Calculated properties

1. N-doped (11-24)[1-100] symmetric tilt grain boundary in hcp Ru, areal solute density 1.55 atoms/nm²: r2SCAN (remark: this method missed its lab check) lowest segregation energy E_seg,min with respect to the most stable solute site in bulk Ru (negative if bound) -1.81 eV